Computed values

Task: estimate the PBEsol on r2SCAN geometries result for Ir diffusion by exchange with a vacancy in titanium disilicide (space group Cmcm) (on the Ti site, paired with a V_Ti, axes a < c < b) (remark: the same calculation in r2SCAN missed its lab check).
Answer: activation energy of diffusion at a fixed vacancy concentration 4.00 eV